First-principles data

Within r2SCAN, an O atom (bonded to 1 Ga and 2 Zn; 2.35 Å from the defect) at an O vacancy holding one H (charge -1; as H on metal; the missing O was bonded to 1 Ga and 3 Zn; nearest metals Zn at 1.6 Å, Zn at 2.2 Å, Zn at 2.2 Å, Ga at 2.3 Å and Zn at 3.3 Å) in amorphous Ga-Zn oxide (Ga:Zn = 1:5) (remark: not checked against measurements; a learned potential made the glass; it may ionize in a larger cell; metals trap two of the electrons, and in HSE06 such forms are almost never as stable as charge +1; without the cell's charged background, about 0.2 eV higher per unit of positive charge; with the core hole its sign may differ) is found to have an initial-state ΔBE(O 1s) vs. the O mean in the defect-free film of -0.11 eV and a change in the atom's initial-state O 1s binding energy on introducing the defect of 0.31 eV. An ordered monolayer of the carboxylic acid C12H24O2 (R-COOH → RCOO* + ½ H2, R = undecyl) on bare (111)-oriented gold surface (5.49 molecules per nm², 2 per cell) was studied in rev-vdW-DF2 (remark: this kind of calculation missed its lab check; such tilts were far too large; without the herringbone reconstruction), where its average tilt of the tails away from the perpendicular to the surface equals 29 °. The etch step (*N)2SiF2 + HF(g) → (*N)SiF3 + *NH (HF breaking the Si-N back bond; once the site has reacted with 1 HF; the site also has a dative bond to *NH2) on (0001) face of beta-Si$_3$N$_4$ carrying 6.0 OH and 6.0 NH groups per square nanometer (1.50 nm² cell) was studied in RPBE//r2SCAN+rVV10 (remark: not checked against measurements; the surface is metastable, as it has a lower form), where its ΔE$_{ads}$ prior to reaction (< 0 when bound) equals -0.38 eV and its reaction energy from separated reactants to product equals -0.03 eV. An In atom (bonded to 6 O; 3.61 Å from the defect) at an O vacancy (charge 0; the missing O was bonded to 3 In and 2 Zn; nearest metals In at 1.5 Å, In at 2.3 Å, In at 2.4 Å, Zn at 2.4 Å and Zn at 2.5 Å) in amorphous oxide with a metal composition of In:Ga:Zn = 4:1:1 was studied in r2SCAN (remark: not checked against measurements; a learned potential made the glass; with the core hole its sign may differ), where its initial-state ΔBE(In 1s) vs. the In mean in the defect-free film equals -0.51 eV and its change in the atom's initial-state In 1s binding energy on introducing the defect equals -0.08 eV. Within LC-ωPBE-D3(BJ)/SMD//B3LYP-D4, the aqueous cleavage of the Ga-As bond of Ga(OH)2(H2O)-AsH2 (a cluster model of GaAs) by HF (4 further explicit waters, etchant at 1 mol/L, a path on which the metal first binds the new group) (remark: this method missed its lab check; includes the metal's uptake of water; the metal may hold too few waters) is found to have a ΔG of the reactant complex vs. separated reactants (25 °C) of -5.4 kJ/mol, a ΔG‡(TS1) vs. separated reactants (Ga–F formation, 25 °C) of 27.2 kJ/mol, a Gibbs free energy at 25 °C of intermediate Int1 (after the metal binds a new ligand other than water, before bond cleavage) referenced to the infinitely separated reactants of -28.2 kJ/mol, a G(TS2) − G(separated reactants) for H transfer at 25 °C of 35.9 kJ/mol, a Gibbs free energy of the second intermediate (bond intact, new non-water ligand on the metal) relative to the separated reactants at 25 °C of -1.0 kJ/mol and a G(product complex) − G(separated reactants) at 25 °C of -16.2 kJ/mol. Within r2SCAN with half a core hole, an O atom (neighbours Ga at 1.83 Å (which has 4 O), Ga at 1.92 Å (4 O), Ga at 1.96 Å (3 O); 3.3 Å from the defect) at an O vacancy (charge 0; the missing O was bonded to 3 In and 1 Ga; nearest metals Ga at 1.6 Å, In at 2.1 Å, In at 2.6 Å, In at 2.6 Å and Ga at 3.6 Å) in amorphous In-Ga oxide (In:Ga = 1:1) (1 eV broadening, energy scale calibrated to ZnO's measured peak) (remark: not checked against measurements; a learned potential made the glass) is found to have an O K-edge peak absorption cross section (single peak) of 1.21 Mb. Within PBEsol, vacancy-compensated Eu-doped Pca2₁ ZrO$_2$, Eu on 6.25% of cation sites and vacancies on 1.56% of O sites (stress-free, one quasi-random Zr30Eu2O63 cell) (remark: not checked against measurements) is found to have an a of 5.263 Å, a b-axis length of 5.078 Å and a c-axis lattice constant of 5.114 Å. An F atom (in ClF; bonded to Cl, and to Hf of the surface) of reacted ClF3 (split into ClF2 (on Hf) and F (on Hf)) on amorphous HfO$_2$ bearing 6.7 fluorine atoms per square nanometer (coverage 0.84 per nm²) was studied in r2SCAN on r2SCAN+rVV10 geometries (remark: one small patch, and a learned potential made the glass; the surface is metastable, as it has a lower form; other products may be lower), where its Q$_{Bader}$ of F (ground state) equals -0.50 e. cleavage of the Si–C bond in Si(OH)$_3$-CH$_3$, a molecular model of low-k organosilicate glass, by the F⁻ ion in water (no further explicit waters, etchant at 1 mol/L, associative path) was studied in r2SCAN-D4/SMD//B3LYP-D4 (remark: this method missed its lab check; with so few waters the separated reactants lie too high, so the etchant seems too reactive), where its ΔG of the reactant complex vs. separated reactants (25 °C) equals -43.2 kJ/mol, its ΔG‡(TS1) vs. separated reactants (Si–F formation, 25 °C) equals -11.9 kJ/mol, its Gibbs free energy of the intermediate (adduct) relative to the separated reactants at 25 °C equals -30.5 kJ/mol, its Gibbs free energy of TS2 (Si–C bond cleavage with H transfer) relative to the separated reactants at 25 °C equals 65.8 kJ/mol and its G(product complex) − G(separated reactants) at 25 °C equals -126.0 kJ/mol. Within PBEsol on HSE06 geometries, In on Ge's site next to a vacancy of Ge in diamond-cubic Ge [Fd-3m] (at the measured lattice, charge -2, spin 1/2, about C2h symmetry, nucleus: Ge with 4 Ge at 2.44 to 2.46 Å, 2.46 Å from the atom with the most spin, mean of 4 alike) (remark: probably depends on the cell's size; sensitive to the k-mesh; rough, as it's sensitive to the k-mesh; the isotropic part lacks core polarization) is found to have a ⁷³Ge Fermi contact hyperfine interaction of -2.58 MHz and a ⁷³Ge dipolar hyperfine constant T (A∥ = a$_{iso}$ + 2T) of -1.25 MHz. substitutional Co (Si site) at the (011) twin boundary of NiSi in the MnP structure (1.51 solute atoms per nm²) was studied in PBEsol + Landauer transport (remark: the same calculation in r2SCAN missed its lab check on pure metals' clean boundaries; the solute hardly binds there; the solute's site lies off the boundary plane; what a magnetic solute adds depends strongly on the functional; may not be converged), where its excess specific resistance relative to the clean boundary equals 0.5 fΩ m², its areal resistance equals 2.28 fΩ m², its 1 − T̄ (T̄ = mean electron transmission probability) equals 56.5 % and its Landauer conductance per unit area equals 0.2480 ×10¹⁵ S/m². The reaction HfH* + 3 F* → Hf vacancy + HfHF3(g) at a top Hf atom (originally bonded to 6 F) on HfF$_4$($\bar{1}$11) facet (1.78 nm² cell) was studied in ωB97M-V//r2SCAN+rVV10 (remark: not checked against measurements), where its E$_{des}$(etch product) equals 2.92 eV.